Calculated properties

Formula; Symmetry; System; Functional; Remark; Result
single O adatom on the Re(0001) surface; -; -; DFT-PBEsol; the same calculation in r2SCAN+rVV10 missed its lab check on barriers; surface migration energy by the hopping mechanism, easiest direction 0.884 eV
amorphous ternary oxide containing indium and zinc in a mole ratio of 1 to 5; -; mean spectrum of 8 random O atoms, defect-free, melt-quenched sample 5, broadened by 1 eV, energy scale aligned to the experimental peak of ZnO; r2SCAN with half a core hole; "such values missed their lab check; a learned potential made the glass"; "X-ray absorption onset E_onset at the O K edge (0.25 Mb criterion) 531.71 eV; normalized first moment of the O K-edge XAS spectrum over 528–548 eV 538.72 eV; O K-edge XAS peak position (only peak) 537.5 eV"
the reaction Cu(hfac)2(g) + 4 O2(g) + 2 NH3(g) → Cu(s) + Hhfac(g) + 5 CO2(g) + N2(g) + 6 HF(g); -; Hhfac: hexafluoroacetylacetone (enol), hfac: hexafluoroacetylacetonate; rev-vdW-DF2; this method missed its lab check, putting depositions too far uphill; "electronic energy change of the reaction, ΔE -18.60 eV; reaction free energy at 200 °C with each gas at 1 bar -23.03 eV; reaction free energy at 300 °C with each gas at 1 bar -23.89 eV; reaction free energy at 400 °C with each gas at 1 bar -24.76 eV"
the gas-phase protolysis Ru(Me-amd)2(CO)2 + HCOOH → Ru(Me-amd)(HCOO)(CO)2 + HMe-amd; -; HMe-amd: N,N'-dimethylacetamidine, Me-amd: N,N'-dimethylacetamidinate; PW6B95-D3(BJ)//ωB97X-D3(BJ); the same calculation in ωB97M-V missed its lab check on transition metals' reaction enthalpies; molar reaction enthalpy ΔrH at T = 298 K 3.7 kJ/mol
wurtzite GaN; P63mc; B on Ga's site next to Li on Ga's site, charge -2, C1 symmetry; PBEsol at r2SCAN's lattice; further local modes may be missing; d_min(B–N) at the defect 1.561 Å
an O vacancy with added 2 H near the interface of HfO2 on Si(001); -; 2.7 Å into the amorphous HfO2 from interface 1, the upper (001) face of Si against HfO2; DFT (r2SCAN); "one site in one model; a nearby site is lower; a lower state of another sort isn't counted; a lower structure may be missing; not checked against measurements"; "Eb relative to 2 free H atoms (positive if bound), at fixed charge q = +2 5.05 eV; energy gained on binding 2 isolated hydrogen atoms, Fermi level at the VBM of Si 5.05 eV; binding energy relative to 2 free H atoms (positive if bound), Fermi level at mid-gap of Si 5.05 eV; binding energy w.r.t. 2 gas-phase H atoms (positive when bound), Fermi level at the conduction band edge of Si 5.32 eV"
CH2CHC* → CHCHC* + H* on the Al-terminated Ni2Al3(10-11) surface; -; -; harmonic transition-state theory on rev-vdW-DF2; this method missed its lab check on barriers; "log10 of the forward rate coefficient in s⁻¹ at 200 °C 3.5; log10 of the forward rate coefficient in s⁻¹ at 300 °C 5.2; log10 of the forward rate coefficient in s⁻¹ at 400 °C 6.4; log10(k_rev/s⁻¹) at 300 °C, per site at unit coverages 4.3"
the reaction WCl* → W* + Cl* on Si-terminated tetragonal WSi2(112) precovered with 12.1 Si per nm²; -; 1.24 nm² cell; r2SCAN+rVV10//rev-vdW-DF2; "the same calculation in rev-vdW-DF2 missed its lab check on clean surfaces' barriers; the surface itself rearranges"; "intrinsic activation energy of the surface step, from the adsorbed reactant 0.40 eV; ΔETS relative to the clean surface (gas-phase reference for both) -0.79 eV"
t-Hf0.5Zr0.5O2:Tm (P42/nmc) with 6.25% Tm on the cation sublattice and 1.56% charge-compensating V_O on the O sublattice; -; σ = 0, single SQS configuration, Hf15Zr15Tm2O63; DFT-PBEsol; the same calculation in r2SCAN+rVV10 missed its lab check; "one third of the trace of the static dielectric tensor at fixed strain 49.2; minimum principal value of the static relative permittivity tensor at fixed strain 21.8; middle eigenvalue of the static dielectric tensor at fixed strain 57.3; largest principal static relative permittivity ε^S 68.4"
gaseous InF(OH)2; -; name: fluorodihydroxoindium; binary-encounter-Bethe (BEB) theory on Hartree-Fock orbitals with an ωB97M-V threshold; this method missed its lab check; maximum total ionisation cross section by electron impact 7.95 Å²
Si4O5N2 on (001) silicon; -; "Si atom (bonded to 4 Si at 2.36 to 2.39 Å; 2.7 Å from the defect's centre; 4.8 Å into the Si from the interface) at interstitial H (charge -1; 7.4 Å into the Si from the interface) in a stack"; r2SCAN ΔSCF on HSE06 geometries; "atoms' shifts narrowly missed their lab check; one small model of the interface; the frozen core made Si's shifts 12% too large in test molecules"; Si 2p binding energy minus its mean over interior atoms of the silicon without the defect -0.47 eV
the reaction Ni(CH2CHCH2)(Cp)* → Ni(cyclo[CCHCHCHCH])(CH2CHCH2)* + H* on Ni-terminated δ-Ni2Si(100) (axes b < a < c) precovered with 5.7 CH3 per nm²; -; 1.05 nm² cell; RPBE//rev-vdW-DF2; "the layer rearranges into a higher form than its reference, and a lower one may exist; the barrier may be too low, as DFT didn't follow the whole path; it binds differently on the clean surface"; ΔETS relative to the clean surface (gas-phase reference for both) 1.25 eV